DFT results

[HSE06] SrAl2H2 (P-3m1), (11-20) surface, 13.5 Å film: WF = 3.81 eV
[r2SCAN] Ca2MgPt4Si3 (P-4m2), Ni_Si (4-fold site), 1 out of 12: DOS near E_F (about ±0.4 eV) = 0.507 states/eV per atom
[HSE06] NiAu7 (Fm-3m), Pd substituting for Au (next to 10 Au and 2 Ni), 1 in 28: ΔE_sub = -0.39 eV
[PBEsol] BaCsFTe (P4/nmm): ΔH_f = -2.13 eV/atom